DFT results

Formula  Case  Method  Remark  Result
Si-substituted InAs (F-43m, 3.7% Si occupancy on the As site, 6.6×10²⁰ cm⁻³)  periodically repeated neutral impurity, at the pure host's r2SCAN+rVV10 lattice constants, SOC not included  HSE06 on r2SCAN geometries  not checked against measurements  number of free holes per dopant 1; calculated band gap of the undoped host 0.394 eV
V-doped 2H-WS$_{2}$ (P63/mmc) with 4.17% of W sites substituted (7.7×10²⁰ cm⁻³)  layered bulk crystal, periodic neutral dopants, pristine r2SCAN+rVV10 cell, no SOC  TASK on r2SCAN+rVV10 geometries  not checked against measurements  number of free holes per dopant 1
GaN (P63mc) with Mg on 2.78% of the Ga sites (1.2×10²¹ cm⁻³)  periodic array of neutral dopants, at the undoped r2SCAN lattice, no spin-orbit coupling  LAK on r2SCAN geometries  not checked against measurements  number of free holes per dopant 1
Nb-doped 2H-MoS$_{2}$ (P63/mmc) with 4.17% of Mo sites substituted (7.7×10²⁰ cm⁻³)  layered bulk crystal, periodic neutral dopants, pristine r2SCAN+rVV10 cell, no SOC  r2SCAN on r2SCAN+rVV10 geometries  not checked against measurements  number of free holes per dopant 1
Ga-substituted SiGe (F-43m, 3.7% Ga occupancy on the Ge site, 8.7×10²⁰ cm⁻³)  neutral dopants arranged periodically in an ordered alloy, fixed undoped r2SCAN cell, without spin-orbit interaction  DFT (r2SCAN)  not checked against measurements  number of free holes per dopant 1
Ta-doped 2H-MoSe$_{2}$ (P63/mmc) with 2% of Mo sites substituted (3.2×10²⁰ cm⁻³)  layered bulk crystal, periodic neutral dopants, pristine r2SCAN+rVV10 cell, no SOC  TASK on r2SCAN+rVV10 geometries  not checked against measurements  number of free holes per dopant 1
4H polytype of SiC (P6₃mc) with gallium substituted for 2.08% of its silicon atoms (1.0×10²¹ dopants per cm³)  ordered array of neutral impurities on hexagonal (h) sites, 4 nearest-neighbor C, pure host's r2SCAN lattice, local symmetry 3m, spin-orbit coupling neglected  HSE06 on r2SCAN geometries  not checked against measurements; another form is close in energy, and other methods may prefer it  number of free holes per dopant 1
N-doped 2H-WS$_{2}$ (P63/mmc) with 2.08% of S sites substituted (7.7×10²⁰ cm⁻³)  layered bulk crystal, periodic neutral dopants, pristine r2SCAN+rVV10 cell, no SOC  LAK on r2SCAN+rVV10 geometries  not checked against measurements; one dopant per cell can't show mixed charge states  number of free holes per dopant 1
Fd-3m Si_(1−x)B_x with x = 0.463% (2.3×10²⁰ substitutional B atoms per cm³)  non-SOC calculation, ordered array of neutral impurities, host at its undoped r2SCAN lattice constants  LAK on r2SCAN geometries  not checked against measurements  number of free holes per dopant 1
Fd-3m Ge_(1−x)In_x with x = 1.56% (6.8×10²⁰ substitutional In atoms per cm³)  neutral dopants arranged periodically, fixed undoped r2SCAN cell, without spin-orbit interaction, E$_{c}$ evaluated at L  DFT (r2SCAN)  not checked against measurements  number of free holes per dopant 1
3C-SiC:Ga (F-43m, [Ga] = 1.5×10²¹ cm⁻³, 3.12% of Si sites)  non-SOC calculation, ordered array of neutral impurities, host at its undoped r2SCAN lattice constants  DFT (r2SCAN)  not checked against measurements  number of free holes per dopant 1
3C-SiC:Ga (F-43m, [Ga] = 3.0×10²¹ cm⁻³, 6.25% of Si sites)  non-SOC calculation, ordered array of neutral impurities, host at its undoped r2SCAN lattice constants  TASK on r2SCAN geometries  not checked against measurements  number of free holes per dopant 1